{"compound": "MgZnSi2N4", "space_group": "Pc", "system": "+2% biaxial strain in the (001) plane", "method": "PBE", "lattice parameter along the a axis [Å]": 5.155, "unit-cell edge length b [Å]": 5.398, "c [Å]": 8.144, "calculated density [g cm⁻³]": 3.817, "mean distance to the closest neighbouring atom [Å]": 1.841, "shortest bond length from Zn to its first coordination sphere [Å]": 2.072}
{"compound": "C₄Ta₃Ti₃", "space_group": "P3m1, No. 156", "method": "MACE-MPA-0 (machine-learned potential)", "atomic volume [A^3/atom]": 12.8}
{"compound": "cubic perovskite barium zirconium oxide", "system": "-1.6% uniaxial strain along [110]", "method": "SevenNet-0 (machine-learned potential)", "strain energy per atom [meV per atom]": 2.673, "axial stress under uniaxial loading (tensile positive) [GPa]": -3.480}
{"compound": "Mo4Se3S5", "space_group": "Cm", "method": "LDA", "harmonic mean of the directional hole effective masses [m_e]": 0.824}